{"formula": "α-cristobalite SiO2(101) slab bearing 4.9 single silanols (≡Si-OH) per square nanometer of surface", "case": "band of the Si-O stretch of O bonded to Ge and Si (mixed with the bend of OH bonded to Ge; Ge-O stretch of O bonded to Ge and Si; 2 modes per cell) at the reacting site before the step Ge-O-H* + Hf(NMe2)4 → Ge-O-Hf(NMe2)3* + HNMe2 (earlier: GeCl4 binds at O-H and loses Cl as HCl, then H2O replaces the grafted group's Cl with OH, releasing HCl (three times)), 1.6 nm² surface cell", "xc": "rev-vdW-DF2", "remark": "such values missed their lab check in r2SCAN+rVV10", "intensity-weighted average harmonic wavenumber [1/cm]": 1096}